RPBE ΔSCF on r2SCAN+rVV10 geometries gives a surface W atom (bonded to 10 W, and to N of the adsorbate; 0.1 Å above the adsorbate-free surface's top heavy atom; one of 3 alike) beside intact adsorbed benzotriazole on clean W(110) surface (adsorbed at an areal density of 0.88/nm²) (remark: its lab check passed, but had no case like this) a core-level W 4f7/2 binding energy (from the Fermi level, calibrated to one measured line) of 31.33 eV and a core-level W 4f7/2 binding-energy shift (relative to the substrate's own line) of -0.06 eV.